Computed values

## bismuth in place of an ruthenium atom in amorphous Ru$_{37}$Ta$_{37}$N$_{26}$, mean over sites
PBEsol on r²SCAN geometries results
remark: not checked against measurements; a learned potential made the glass; only 1 site gave a value; sites were chosen for an easy hop of the host's atom
attractive interaction energy with a neighbouring Ru vacancy (negative if repulsive): 0.11 eV

## boron in place of an ruthenium atom in amorphous Ru$_{72}$B$_{28}$, mean over sites
PBEsol on r²SCAN geometries results
remark: not checked against measurements; a learned potential made the glass; some hops differ from the host atom's; only 2 sites gave a value; sites were chosen for an easy hop of the host's atom
attractive interaction energy with a neighbouring Ru vacancy (negative if repulsive): 0.05 eV

## titanium in place of an ruthenium atom in amorphous Ru$_{50}$Zr$_{50}$, mean over sites
r2SCAN meta-GGA results
remark: not checked against measurements; a learned potential made the glass; some hops differ from the host atom's; sites were chosen for an easy hop of the host's atom
attractive interaction energy with a neighbouring Ru vacancy (negative if repulsive): -0.44 eV

## palladium in place of an ruthenium atom in amorphous Ru$_{50}$Zr$_{50}$, mean over sites
RPBE on r²SCAN geometries results
remark: not checked against measurements; a learned potential made the glass; sites were chosen for an easy hop of the host's atom
attractive interaction energy with a neighbouring Ru vacancy (negative if repulsive): 0.00 eV
barrier to jump into a neighbouring Ru vacancy: 0.75 eV

## lithium in place of an ruthenium atom in amorphous Ru$_{50}$Ti$_{50}$, mean over sites
PBEsol on r²SCAN geometries results
remark: not checked against measurements; a learned potential made the glass; sites were chosen for an easy hop of the host's atom
attractive interaction energy with a neighbouring Ru vacancy (negative if repulsive): -0.28 eV

## V substituted at the Ru position in non-crystalline Ru$_{72}$B$_{28}$, mean over sites
PBEsol on r²SCAN geometries results
remark: not checked against measurements; a learned potential made the glass; sites were chosen for an easy hop of the host's atom
attractive interaction energy with a neighbouring Ru vacancy (negative if repulsive): -0.01 eV
barrier to jump into a neighbouring Ru vacancy: 0.56 eV

## hafnium in place of an ruthenium atom in amorphous Ru$_{70}$Ta$_{30}$, mean over sites
RPBE on r²SCAN geometries results
remark: not checked against measurements; a learned potential made the glass; some hops differ from the host atom's; only 2 sites gave a value; sites were chosen for an easy hop of the host's atom
attractive interaction energy with a neighbouring Ru vacancy (negative if repulsive): 0.81 eV